C₁₇H₁₃BrN₄O₂S (space group P1̄) by r²SCAN+rVV10 => ⟨q_Bader⟩(C) 0.27 e, ⟨q_Bader⟩(H) 0.14 e, ⟨q_Bader⟩(O) -1.24 e, ⟨q_Bader⟩(N) -1.03 e, ⟨q_Bader⟩(S) 0.31 e, ⟨q_Bader⟩(Br) -0.11 e
C12H19Cl3O2 (space group P21) by r²SCAN+rVV10 => ⟨q_Bader⟩(C) 0.23 e, ⟨q_Bader⟩(H) 0.01 e, ⟨q_Bader⟩(O) -1.17 e, ⟨q_Bader⟩(Cl) -0.16 e
Sr₂CuO₂Cl (space group R3̄m) by r2SCAN => ⟨q_Bader⟩(Sr) 1.59 e, ⟨q_Bader⟩(Cu) 0.42 e, ⟨q_Bader⟩(O) -1.38 e, ⟨q_Bader⟩(Cl) -0.85 e
LiCa₃SbO₆ (space group R3̄c) by r2SCAN => ⟨q_Bader⟩(Li) 0.90 e, ⟨q_Bader⟩(Ca) 1.59 e, ⟨q_Bader⟩(Sb) 3.00 e, ⟨q_Bader⟩(O) -1.45 e
Ti2PtAu (space group P4/mmm) by r2SCAN => ⟨q_Bader⟩(Ti) 1.36 e, ⟨q_Bader⟩(Pt) -1.48 e, ⟨q_Bader⟩(Au) -1.24 e
LaAg2F6 (space group C2/m) by r2SCAN => ⟨q_Bader⟩(Ag) 1.05 e, ⟨q_Bader⟩(La) 2.39 e, ⟨q_Bader⟩(F) -0.75 e
rubidium sodium aluminum bromide RbNaAl₂Br₈ (space group R3̄) by r²SCAN+rVV10 => ⟨q_Bader⟩(Rb) 0.89 e, ⟨q_Bader⟩(Na) 0.88 e, ⟨q_Bader⟩(Al) 2.36 e, ⟨q_Bader⟩(Br) -0.81 e
ScTiAl₆ intermetallic (space group P6̄m2) by r2SCAN => ⟨q_Bader⟩(Sc) 1.24 e, ⟨q_Bader⟩(Ti) 0.92 e, ⟨q_Bader⟩(Al) -0.36 e
scandium iridium silicide ScIrSi (space group Pnma) by r2SCAN => ⟨q_Bader⟩(Sc) 1.63 e, ⟨q_Bader⟩(Ir) -1.98 e, ⟨q_Bader⟩(Si) 0.35 e
C₁₃H₁₃CuKN₂O₃S (space group P1̄) by r²SCAN+rVV10 => ⟨q_Bader⟩(S) 0.21 e
Y₄Ni₃Ga₁₆ intermetallic (space group P4/mmm) by r2SCAN => ⟨q_Bader⟩(Y) 1.53 e, ⟨q_Bader⟩(Ni) -0.53 e, ⟨q_Bader⟩(Ga) -0.28 e
C₁₂H₈F₃N₃O (space group P1̄) by r²SCAN+rVV10 => ⟨q_Bader⟩(C) 0.50 e, ⟨q_Bader⟩(H) 0.15 e, ⟨q_Bader⟩(O) -1.21 e, ⟨q_Bader⟩(N) -1.29 e, ⟨q_Bader⟩(F) -0.68 e
yttrium platinum zinc silicide Y₂Pt₃ZnSi₄ (space group P4̄m2) by r2SCAN => ⟨q_Bader⟩(Y) 1.79 e, ⟨q_Bader⟩(Pt) -2.15 e, ⟨q_Bader⟩(Zn) 0.15 e, ⟨q_Bader⟩(Si) 0.68 e
calcium ruthenium oxide CaRu₃O₁₂ (space group R3c) by r2SCAN => ⟨q_Bader⟩(Ca) 1.68 e, ⟨q_Bader⟩(Ru) 2.35 e, ⟨q_Bader⟩(O) -0.73 e
CsMoP2O7 (space group P21/c) by r²SCAN+U => ⟨q_Bader⟩(Cs) 0.91 e, ⟨q_Bader⟩(Mo) 2.15 e, ⟨q_Bader⟩(P) 3.88 e, ⟨q_Bader⟩(O) -1.55 e
potassium nickel bromide K₄NiBr₆ (space group R3̄c) by r²SCAN+U+rVV10 => ⟨q_Bader⟩(K) 0.84 e, ⟨q_Bader⟩(Ni) 1.04 e, ⟨q_Bader⟩(Br) -0.74 e
Rh₅Ir₄ intermetallic (space group I4/mmm) by r2SCAN => ⟨q_Bader⟩(Rh) 0.06 e, ⟨q_Bader⟩(Ir) -0.07 e
lithium thallium gallium fluoride LiTl₂GaF₆ (space group Fm3̄m) by r2SCAN => ⟨q_Bader⟩(Li) 0.94 e, ⟨q_Bader⟩(Tl) 0.89 e, ⟨q_Bader⟩(Ga) 2.18 e, ⟨q_Bader⟩(F) -0.81 e
C₂₈H₃₇N₃O₉ (space group P1) by r²SCAN+rVV10 => ⟨q_Bader⟩(C) 0.32 e, ⟨q_Bader⟩(H) 0.15 e, ⟨q_Bader⟩(O) -1.20 e, ⟨q_Bader⟩(N) -1.24 e
scandium titanium indium nitride ScTi₂InN (space group P4/mmm) by r2SCAN => ⟨q_Bader⟩(Sc) 1.47 e, ⟨q_Bader⟩(Ti) 1.16 e, ⟨q_Bader⟩(In) -1.73 e, ⟨q_Bader⟩(N) -2.05 e
SrPdGeSi₂ (space group I4mm) by r2SCAN => ⟨q_Bader⟩(Sr) 1.39 e, ⟨q_Bader⟩(Pd) -1.09 e, ⟨q_Bader⟩(Ge) -0.51 e, ⟨q_Bader⟩(Si) 0.11 e
InGeTaO₆ (space group P3̄1c) by r2SCAN => ⟨q_Bader⟩(In) 2.07 e, ⟨q_Bader⟩(Ge) 2.55 e, ⟨q_Bader⟩(Ta) 3.03 e, ⟨q_Bader⟩(O) -1.28 e
titanium molybdenum nitride TiMoN₂ (space group P4/mmm) by r2SCAN => ⟨q_Bader⟩(Ti) 1.83 e, ⟨q_Bader⟩(Mo) 1.62 e, ⟨q_Bader⟩(N) -1.73 e
Ba₂CmMoO₆ (space group P1̄) by r²SCAN+U => ⟨q_Bader⟩(Ba) 1.58 e, average QTAIM charge on Cm 2.06 e, ⟨q_Bader⟩(Mo) 2.65 e, ⟨q_Bader⟩(O) -1.31 e
Sr₂SnAsP (space group P2₁/m) by r²SCAN+rVV10 => ⟨q_Bader⟩(Sr) 1.41 e, ⟨q_Bader⟩(Sn) 0.13 e, ⟨q_Bader⟩(As) -1.25 e, ⟨q_Bader⟩(P) -1.70 e
Mn3PaSe6 (space group R3) by r2SCAN => ⟨q_Bader⟩(Mn) 1.21 e, ⟨q_Bader⟩(Pa) 2.16 e, ⟨q_Bader⟩(Se) -0.96 e
iron monoaluminide (FeAl) (space group R3̄m) by r2SCAN => ⟨q_Bader⟩(Fe) -1.05 e, ⟨q_Bader⟩(Al) 1.05 e
CsAuCmTe₃ (space group Cmcm) by r²SCAN+rVV10 => ⟨q_Bader⟩(Cs) 0.77 e, ⟨q_Bader⟩(Au) -0.38 e, average QTAIM charge on Cm 1.60 e, ⟨q_Bader⟩(Te) -0.66 e
Co2CuSnGe (space group Pmma) by r2SCAN => ⟨q_Bader⟩(Co) -0.18 e, ⟨q_Bader⟩(Cu) -0.02 e, ⟨q_Bader⟩(Sn) 0.40 e, ⟨q_Bader⟩(Ge) -0.01 e
C₁₉H₁₂BrN₃O₂ (space group P1̄) by r²SCAN+rVV10 => ⟨q_Bader⟩(C) 0.12 e, ⟨q_Bader⟩(H) 0.09 e, ⟨q_Bader⟩(O) -0.50 e, ⟨q_Bader⟩(N) -0.74 e, ⟨q_Bader⟩(Br) -0.10 e
BaMg4Cu (space group Pmma) by r2SCAN => ⟨q_Bader⟩(Ba) 1.01 e, ⟨q_Bader⟩(Mg) 0.67 e, ⟨q_Bader⟩(Cu) -3.70 e
Y₂Cr₂Co₁₅ intermetallic (space group R3̄m) by r2SCAN => ⟨q_Bader⟩(Y) 1.69 e, ⟨q_Bader⟩(Cr) 0.48 e, ⟨q_Bader⟩(Co) -0.29 e